First-principles data

elementary step CH₃C(CH₂)CH₂* → TMM* + H* on Ru(0001) (TMM = trimethylenemethane), tmm: trimethylenemethane by optB88-vdW//rev-vdW-DF2 (remark: not checked against measurements) => reaction energy (each species adsorbed separately) -0.55 eV
gas-phase reaction of WCl₅ with (CH₃)₃CNH₂ to form W((CH₃)₃CNH)Cl₄ by proton transfer and HCl elimination by ωB97M-V//ωB97X-D3(BJ) => Eckart tunneling factor at the highest transition state (100 °C) 1.2, Eckart tunneling factor at the highest transition state (200 °C) 1.1, Eckart tunneling factor at the highest transition state (300 °C) 1.1, Eckart tunneling factor at the highest transition state (400 °C) 1.1